Calculations on Ge3SnSeTe3 (space group No. 123) with PET-OMAD-S (machine-learned potential) yield a formation enthalpy of -0.13 eV atom⁻¹. With GGA-PBEsol, we obtain for Zn3MgCd2Te6 (space group No. 1) a longitudinal sound velocity v_l (polycrystalline) of 3.525 km s⁻¹, a transverse sound velocity v_t of the polycrystalline aggregate of 1.795 km s⁻¹ and a Debye temperature from elastic constants of 191.1 K. With PET-OMat-S (machine-learned potential), we obtain for MoTi2 (space group No. 139) a formation enthalpy of -0.06 eV atom⁻¹. With PBEsol+SOC, we obtain for stranskiite (Zn2CuAs2O8) a total magnetic moment per atom of 0.08 μB/atom.